crystal  space group  method  theoretical direct band gap [eV]  theoretical Eg (with SOC) [eV]
Na2BaHgF8  P2/m  HSE06  1.20  1.16